{"formula": "Ba₂HF₃", "sg": "R3m", "case": "selenium atom occupying a fluorine lattice site (site 3 of 3), 1-in-12 replacement", "xc": "DFT-PBEsol", "theoretical widest DOS gap near the Fermi level E_F [eV]": 3.417, "theoretical E_gap (HOMO-LUMO) [eV]": 0.000}
{"formula": "AlScN₂", "sg": "P4/mmm", "xc": "DFT-HSE06", "theoretical widest DOS gap near the Fermi level E_F [eV]": 1.802, "theoretical E_gap (HOMO-LUMO) [eV]": 1.802}
{"formula": "AlGa₃As₄", "sg": "Pmm2", "case": "zinc atom occupying an aluminum lattice site, 1-in-4 replacement", "xc": "DFT-r2SCAN", "theoretical widest DOS gap near the Fermi level E_F [eV]": 1.196, "theoretical E_gap (HOMO-LUMO) [eV]": 0.000, "expt.": "Ga0.75Al0.25As (alloy, F-43m): band gap = 1.81 eV (film, 300 K, direct, reflectivity)"}
{"formula": "Sn₂Hg₂Ca₃Sr", "sg": "P4̄m2", "xc": "PBE0@PBE", "theoretical widest DOS gap near the Fermi level E_F [eV]": 0.731, "theoretical E_gap (HOMO-LUMO) [eV]": 0.731}
{"formula": "SiGe₃S₄Se₄", "sg": "P1", "case": "neutral missing sulfur atom (site 4 of 4), calculated in a cell of 36 atoms", "xc": "r²SCAN0", "theoretical widest DOS gap near the Fermi level E_F [eV]": 2.845, "theoretical E_gap (HOMO-LUMO) [eV]": 2.845}
{"formula": "Sn₂GeSiO₈", "sg": "C2", "case": "neutral silicon-on-tin antisite defect, calculated in a cell of 24 atoms", "xc": "LAK", "theoretical widest DOS gap near the Fermi level E_F [eV]": 3.576, "theoretical E_gap (HOMO-LUMO) [eV]": 3.576}
{"formula": "Ge₅SnN₈", "sg": "Pm", "xc": "AM05", "theoretical widest DOS gap near the Fermi level E_F [eV]": 1.234, "theoretical E_gap (HOMO-LUMO) [eV]": 1.234}
{"formula": "WHfO₅", "sg": "Pmm2", "case": "nitrogen atom occupying an oxygen lattice site (site 3 of 6), 5% N doping", "xc": "DFT-HSE06", "theoretical widest DOS gap near the Fermi level E_F [eV]": 0.896, "theoretical E_gap (HOMO-LUMO) [eV]": 0.000, "net μ_spin per cell [Bohr magnetons]": 1, "largest on-site spin moment [Bohr magnetons]": 0.195}
{"formula": "Al₃Ga₂InN₆", "sg": "Cm", "case": "neutral missing gallium atom (site 2 of 2), calculated in a cell of 36 atoms", "xc": "PW91", "theoretical widest DOS gap near the Fermi level E_F [eV]": 1.363, "theoretical E_gap (HOMO-LUMO) [eV]": 0.000}
{"formula": "NaLiNb2Br12", "sg": "Pc", "case": "S substituting for Br (site 4 of 12), 1 in 24", "xc": "HSEsol", "theoretical widest DOS gap near the Fermi level E_F [eV]": 1.131, "theoretical E_gap (HOMO-LUMO) [eV]": 1.104, "net μ_spin per cell [Bohr magnetons]": 1, "largest on-site spin moment [Bohr magnetons]": 0.367}
{"formula": "AlBN₂", "sg": "P4̄m2", "case": "neutral missing boron atom, calculated in a cell of 64 atoms", "xc": "HSE06@PBE", "theoretical widest DOS gap near the Fermi level E_F [eV]": 3.049, "theoretical E_gap (HOMO-LUMO) [eV]": 1.112, "net μ_spin per cell [Bohr magnetons]": 3, "largest on-site spin moment [Bohr magnetons]": 0.191}
{"formula": "LiH2N", "sg": "Fddd", "xc": "DFT-PBE", "theoretical widest DOS gap near the Fermi level E_F [eV]": 3.110, "theoretical E_gap (HOMO-LUMO) [eV]": 3.110}
{"formula": "InP (indium(III) phosphide)", "sg": "I4̄m2", "case": "neutral native phosphorus interstitial, -1.5% biaxial strain in the (001) plane, 32-atom supercell", "xc": "PBE+D3(BJ)", "theoretical widest DOS gap near the Fermi level E_F [eV]": 0.564, "theoretical E_gap (HOMO-LUMO) [eV]": 0.000, "expt.": "undoped InP (phase not stated): band gap = 1.34 eV (ion-implanted)"}
{"formula": "HfTiO4", "sg": "I41md", "xc": "DFT-PBEsol", "theoretical widest DOS gap near the Fermi level E_F [eV]": 2.363, "theoretical E_gap (HOMO-LUMO) [eV]": 2.363, "expt.": "HfTiO4 (orthorhombic, Pbcn): optical gap = 3.42 eV (nanostructure, nanocrystalline sputtered film, allowed indirect transition, optical transmission)"}
{"formula": "Zn5S3Se2", "sg": "Cm", "case": "neutral Se-on-S antisite (site 2 of 3), 30-atom cell", "xc": "HSE06@PBE", "theoretical widest DOS gap near the Fermi level E_F [eV]": 2.624, "theoretical E_gap (HOMO-LUMO) [eV]": 2.624}
{"formula": "InScN₂", "sg": "P4/mmm", "case": "carbon atom occupying a nitrogen lattice site (next to 2 In and 4 Sc), 1-in-16 replacement", "xc": "DFT-HSE06", "theoretical widest DOS gap near the Fermi level E_F [eV]": 0.774, "theoretical E_gap (HOMO-LUMO) [eV]": 0.000}
{"formula": "Mg2Zn3O5", "sg": "R3m", "case": "N substituting for O (site 4 of 5), 20% N", "xc": "PW91", "theoretical widest DOS gap near the Fermi level E_F [eV]": 0.785, "theoretical E_gap (HOMO-LUMO) [eV]": 0.000, "expt.": "Zn0.6Mg0.4O (alloy, wurtzite, P63mc): optical gap = 4.35 eV (film, 298 K, direct-gap plot, excitonic edge, barrier layer, optical transmittance)"}
{"formula": "BaPbF6", "sg": "R-3m", "case": "neutral Pb interstitial, under +1.6% of biaxial strain in the (0001) plane, 24-atom cell", "xc": "DFT-PBEsol", "theoretical widest DOS gap near the Fermi level E_F [eV]": 2.485, "theoretical E_gap (HOMO-LUMO) [eV]": 2.485}
{"formula": "CdZnSnO4", "sg": "Pmma", "xc": "HSE06@PBE", "theoretical widest DOS gap near the Fermi level E_F [eV]": 2.002, "theoretical E_gap (HOMO-LUMO) [eV]": 2.002}
{"formula": "Al₂GaPAs₂", "sg": "P3m1", "case": "germanium atom occupying an arsenic lattice site (next to 4 Al), 1-in-8 replacement", "xc": "DFT-PBE", "theoretical widest DOS gap near the Fermi level E_F [eV]": 0.935, "theoretical E_gap (HOMO-LUMO) [eV]": 0.000}
{"formula": "zhangpeishanite (BaFCl)", "case": "oxygen atom occupying a fluorine lattice site, 25% O doping", "xc": "DFT-PBE", "theoretical widest DOS gap near the Fermi level E_F [eV]": 4.450, "theoretical E_gap (HOMO-LUMO) [eV]": 0.500}
{"formula": "Zn₂SeTe", "sg": "P3m1", "case": "neutral native selenium interstitial, +3% biaxial strain in the (0001) plane, 36-atom supercell", "xc": "HSE06@PBE", "theoretical widest DOS gap near the Fermi level E_F [eV]": 1.470, "theoretical E_gap (HOMO-LUMO) [eV]": 1.470, "expt.": "undoped ZnSe0.5Te0.5 (alloy, F-43m): band gap = 2.12 eV"}
{"formula": "SnSiO₄", "sg": "C222₁", "case": "neutral missing silicon atom, calculated in a cell of 24 atoms", "xc": "HSE06@PBE", "theoretical widest DOS gap near the Fermi level E_F [eV]": 2.900, "theoretical E_gap (HOMO-LUMO) [eV]": 2.900, "net μ_spin per cell [Bohr magnetons]": 4, "largest on-site spin moment [Bohr magnetons]": 0.640}
{"formula": "Bi₂O₂Se (bismuth oxyselenide)", "sg": "I4/mmm", "xc": "r²SCANh", "theoretical widest DOS gap near the Fermi level E_F [eV]": 1.372, "theoretical E_gap (HOMO-LUMO) [eV]": 1.372}